DFT (LDA) predicts that Cd replacing Pt in fluorite-type platinum dialuminide (1 of 16 replaced) (remark: doubtful: it includes the strain energy of another functional's geometry) has a ΔE_sub of 2.86 eV.
BLYP predicts that Ga substituting for B (site 3 of 4) in FeCo2NiB4 in Pm (1 in 16) (remark: doubtful: it includes the strain energy of another functional's geometry) has a ΔE_sub of 2.77 eV.
rSCAN gives Rb replacing Ba in Li2BaCaP2 in P-3m1, #164 (1 of 4 replaced) (remark: doubtful: it includes the strain energy of another functional's geometry) a ΔE_sub of 2.38 eV.
DFT (PBEsol) gives Si replacing Al in Pt3Al in Pm-3m, #221 (1 of 8 replaced) a ΔE_sub of 1.09 eV.
GAM predicts that Ti replacing Zr (site 2 of 3) in Zr2S3 in P-31c, #163 (1 of 16 replaced) (remark: doubtful: it includes the strain energy of another functional's geometry) has a ΔE_sub of 0.43 eV.
rVV10 gives Sb replacing Te (site 1 of 2) in In4Te2SeS in R3m, #160 (1 of 8 replaced) a ΔE_sub of 1.16 eV.
DFT (r2SCAN) gives Se replacing O (site 1 of 3) in a sheet of arsenic dioxide (AsO2) (1 of 16 replaced) a ΔE_sub of 1.82 eV.
DFT (PBEsol) gives Cl substituting for S (5-fold site) in BaLaAgS3 in Cmcm (1 in 18) a ΔE_sub of 0.26 eV.
hybrid DFT (HSE06) predicts that Ag replacing Pd (5-fold site) in Sr2Pd3AlSi4 in C222, #21 (1 of 9 replaced) has a ΔE_sub of 1.84 eV.
SG4 gives Ge replacing Si in wurtz-stannite Cu2CdSiS4 (1 of 4 replaced) a ΔE_sub of 0.90 eV.
DFT (r2SCAN) predicts that Zn replacing Mg in Mg2NiCu3 in R-3m, #166 (1 of 8 replaced) has a ΔE_sub of 0.38 eV.
OFR2 predicts that Fe replacing Pt in hexagonal PtSn (1 of 16 replaced) (remark: doubtful: it includes the strain energy of another functional's geometry) has a ΔE_sub of 1.45 eV.
SG4 predicts that V substituting for Hf (14-fold site) in Hf4NiGe4 in C2/m (1 in 12) (remark: doubtful: it includes the strain energy of another functional's geometry) has a ΔE_sub of 1.51 eV.
PET-OMat-S (machine-learned potential) gives Na substituting for Rb in RbAuC2 in P4/mmm (1 in 8) a ΔE_sub of 0.53 eV.
hybrid DFT (HSE06) predicts that B substituting for Si (next to 4 Si) in GeSi2 in Pmna (1 in 16) (remark: doubtful: it includes the strain energy of another functional's geometry) has a ΔE_sub of 1.09 eV.
DFT (PBEsol) predicts that Ta replacing Sn in stannite Cu2HgSnSe4 in I-42m, #121 (1 of 4 replaced) has a ΔE_sub of 0.21 eV.
DFT (r2SCAN) gives Cu replacing Ni in ScNi6Si6 in P-31m, #162 (1 of 18 replaced) a ΔE_sub of 0.91 eV.
DFT (PBEsol) predicts that Mn replacing vanadium (6-fold site) in Ta4V9 in R-3m, #166 (1 of 36 replaced) has a ΔE_sub of -0.70 eV.
DFT (PBEsol) predicts that Si replacing Ge (9-fold site) in Zr5Ge3 in Fmmm, #69 (1 of 12 replaced) has a ΔE_sub of -0.16 eV.
DFT (r2SCAN) gives B replacing C (next to 6 W) in NbW2C3 in P-6m2, #187 (1 of 12 replaced) a ΔE_sub of 0.94 eV.
DFT (PBEsol) predicts that W replacing Hf in tetragonal strontium hafnate in I4/mcm, #140 (1 of 6 replaced) has a ΔE_sub of 5.45 eV.
DFT (PBEsol) predicts that Pb substituting for In in ZnInAlTe4 in I-4 (1 in 8) has a ΔE_sub of 0.99 eV.
mBEEF predicts that Ge replacing N (next to 3 Ca, 2 Hf and 1 Zr) in Ca3HfZr2N6 in C2/m, #12 (1 of 18 replaced) (remark: doubtful: it includes the strain energy of another functional's geometry) has a ΔE_sub of 6.36 eV.
r2SCAN+D3(BJ)+SOC predicts that Mg replacing Tl in Tl2Hg3Se4 in C2/c, #15 (1 of 8 replaced) (remark: doubtful: it includes the strain energy of another functional's geometry) has a ΔE_sub of -0.37 eV.